Calculated properties

- [Sc(C4H4O6)(H2O)4]+ in aqueous media, pentagonal bipyramidal, singlet, ligand bound by 1 alcohol OH and 2 carboxyl O, protonated at alcohol O and coordinated alcohol O; ligand, in any protonation state: L-tartrate: ωB97M-V/SMD//B3LYP-D4 with no outer waters smallest Wiberg bond index for carboxy O atoms bound to Sc 0.44, largest scandium–carboxyl oxygen Wiberg bond order 0.52, Wiberg bond order from Sc to the ligand's alcohol OH 0.28, smallest Wiberg bond order among the Sc–OH2 bonds 0.33, greatest Sc–Ow Wiberg index among the water ligands 0.34
- hcp Ru(0001) / one sheet of h-BN / hcp Ru(0001) junction, stacking order bottom→top, 13:16:13 surface-cell matching, strains up to 1.4%, each layer's close-packed direction rotated by 14°, then 14°, relative to the one beneath, sheet aligned by its zigzag rows: vdW-DF-cx (remark: the same calculation in r2SCAN missed its lab check; an idealized interface; a layer is distorted or partly rebuilt) work of adhesion (between the h-BN and the upper Ru) 1.11 J/m²
- wurtzite ZnO (#186), La at the Zn position (La_{Zn}), charge state +1, free-carrier scattering neglected, directionally averaged: PBEsol (partly with r2SCAN force constants) + T-matrix and Boltzmann transport (remark: the same calculation in r2SCAN missed its lab check on dopants that give free carriers; the defect's scattering is probably a little low) lattice thermal conductivity κL (300 K, 1e17 defects/cm³) 46.3 W/m-K, lattice thermal conductivity κL (300 K, 1e18 defects/cm³) 45.2 W/m-K, 300 K lattice thermal conductivity at a defect density of 1E19 cm-3 39.3 W/m-K, kph (300 K, defect conc. 1e20 cm⁻³) 25.3 W/m-K, κL at 300 K with 1 × 10²¹ defects/cm³ 9.64 W/m-K
- gas-phase dissociative electron attachment e⁻ + TeMe(SiH3) → Te(SiH3) + CH3⁻: CCSD(T)//ωB97X-D3(BJ) (remark: not checked against measurements) thermochemical threshold Eth(0 K) 2.12 eV
- the gas-phase dissociative electron attachment e⁻ + C6H5Br → Ph⁻ + Br, parent molecule: bromobenzene: r2SCAN-D4//ωB97X-D3(BJ) (remark: not checked against measurements) thermochemical threshold Eth(0 K) 2.52 eV
- amorphous InGaZnO4, In atom (bonded to 5 O at 2.04 to 2.38 Å), defect-free, quenched sample 8: r2SCAN with semicore states (remark: such values missed their lab check, which had only other elements; a learned potential made the glass) ¹¹⁵In quadrupolar coupling constant C_Q -310 MHz
- gaseous InMe3(OH2), name: aquatrimethylindium: binary-encounter-Bethe (BEB) theory on Hartree-Fock orbitals with an ωB97M-V threshold (remark: not checked against measurements) total electron impact ionisation cross-section at 10 eV 0.487 Å², total electron impact ionisation cross-section at 12 eV 1.23 Å², total electron impact ionisation cross-section at 15 eV 2.69 Å², total electron impact ionisation cross-section at 20 eV 6.16 Å², total electron impact ionisation cross-section at 30 eV 11.0 Å², total electron impact ionisation cross-section at 50 eV 15.1 Å²
- aqueous [Sc(OH)2(H2O)4]⁺, octahedral, singlet: ωB97M-V/SMD//B3LYP-D4 with no outer waters (remark: a structure keeps a stray imaginary mode) net atomic charge of scandium from intrinsic atomic orbitals 1.37 e, IAO group charge averaged over the water ligands 0.17 e, mean q_IAO per OH ligand -0.52 e, most positive IAO partial charge among the hydrogen atoms 0.438 e
- bare TiN(100), reaction AlMe2(OiPr) → AlMe(OiPr)* + Me* (AlMe2(OiPr) = isopropoxodimethylaluminium), 1.16 nm² cell: r2SCAN+rVV10 (remark: not checked against measurements) E(adsorbed products) − E(separated reactants) -1.51 eV
- baddeleyite-type HfO2, Se at the O position (Se_{O}), at the O site with 4 Hf neighbors (average distance 2.20 Å), spin moment 1 μB in the +5 charge state and 0 μB in the +4 charge state: HSE06 (remark: it has rearranged away from the named sites; one charge is never the lowest (negative U); an unsure charge correction; the host also self-traps holes; such energies were too low in their lab check) vertical optical ionization energy, hole to the valence band, initial charge state +5 1.00 eV
- O replacing N in the TiN(001) / a-HfO2 / TiN(001) stack with 5.2 O atoms per nm² in excess, at interface 1 in the electrode's terminating plane, bound to 1 Hf + 5 Ti, defect density 8.6×10¹³ per cm²: LAK (remark: one site in one model) net Bader charge of the O atom -1.41 e
- the gas-phase reaction SiCl3N(C(CH3)(NCH3))(CH3) → CH3NC(CH3)NCH2 + SiHCl3: RPBE//PBE0-D3(BJ) (remark: not checked against measurements) enthalpy change for the reaction at 298 K 145.7 kJ mol⁻¹
- Al(C2H5)Cl2(a) → Al(C2H5)Cl(a) + Cl(a) on CoAl(110)-Al/Co: rev-vdW-DF2 (remark: this method missed its lab check; the saddle is mainly another motion than the bond's breaking) Ea from the adsorbed reactant 0.01 eV, apparent activation energy relative to the gas-phase reactant -1.86 eV
- gas-phase dissociative electron attachment e⁻ + ZnCl(NEt2) → ZnCl + NEt2⁻: r2SCAN-D4//ωB97X-D3(BJ) (remark: not checked against measurements) thermochemical threshold Eth(0 K) 2.19 eV
- Nb3AsTe3 (#176), at the r2SCAN equilibrium geometry: r2SCAN + Boltzmann transport with a constant mean free path (remark: this method missed its lab check; so anisotropic that a polycrystal's value can lie far from the mean) Hall carrier concentration nH at 295 K (from the magnitude of the mean RH) 0.394 ×10²² cm⁻³, Hall mobility at 295 K divided by the mean free path in nm 3.07 cm² V⁻¹ s⁻¹
- isolated neutral La–Os atom pair, classical trajectories on the repulsive branch of the lowest potential curve found, at the stated c.m. energy: scalar-relativistic r2SCAN (remark: not checked against measurements) momentum-transport cross section for collisions at 100 eV 5.32 Å², momentum-transport cross section for collisions at 300 eV 3.69 Å², momentum-transport cross section for collisions at 1000 eV 2.21 Å², momentum-transport cross section for collisions at 3000 eV 1.25 Å²